First-principles data

Within vdW-DF, Y4O (Pm-3m) is found to have a DOS within ~0.4 eV of EF of 1.177 states/eV per atom.

A neutral aluminum vacancy (site 1 of 6) in TiNbW2Al12 (Pmmm) (32-atom cell) was studied in DFT (PBEsol), where its DOS within ~0.4 eV of EF equals 0.237 states/eV per atom.

Within SOGGA, La3NPBi (P21/m) is found to have a DOS within ~0.4 eV of EF of 0.171 states/eV per atom.

Within HISS, Sn2Si5C (Pm) is found to have a DOS within ~0.4 eV of EF of 0.137 states/eV per atom.

A substitutional tantalum impurity at the molybdenum site in A15 Mo3Ir (4.17% Ta) was studied in r2SCAN meta-GGA (remark: doubtful: the cells may differ in a second way, such as a distortion that only some of them made, so their differences needn't come from the stated change), where its DOS within ~0.4 eV of EF equals 1.005 states/eV per atom.

Sc2HfB6 (P6/mmm) was studied in DFT (PBEsol), where its DOS within ~0.4 eV of EF equals 0.244 states/eV per atom.

A substitutional manganese impurity at the magnesium site in Mg4Rh7As6 (Im-3m) (1 in 8) was studied in PBEsol+SOC, where its DOS within ~0.4 eV of EF equals 0.368 states/eV per atom, its total spin moment ms of the cell equals 4.233 Bohr magnetons, its max. atomic spin moment ms equals 3.987 Bohr magnetons and its largest absolute orbital contribution to an atom's magnetic moment equals 0.024 Bohr magnetons.

Within HSE06 hybrid DFT, a substitutional bismuth impurity at the tin site in SnSbAs2 (R3m) (14.3% Bi) is found to have a DOS within ~0.4 eV of EF of 0.339 states/eV per atom.

Within vdW-DF2, a neutral Mg vacancy in Mg2Ga9Al (P4/mmm) (24-atom cell) is found to have a DOS within ~0.4 eV of EF of 0.386 states/eV per atom.

LaCo2BP (I4mm) was studied in HISS, where its DOS within ~0.4 eV of EF equals 0.320 states/eV per atom.

Within optB88-vdW, a substitutional bismuth impurity at the zirconium site (site 1 of 4) in HfZr4Se7Te3 (P3m1) (25% Bi) is found to have a DOS within ~0.4 eV of EF of 0.293 states/eV per atom.

Within r2SCAN+D3(BJ)-ATM, ZrTi5Ga2C2 (Amm2) is found to have a DOS within ~0.4 eV of EF of 0.623 states/eV per atom and an E_mix (ref. Ti3GaC and Zr3GaC, both Cmcm) of 15.27 meV/atom.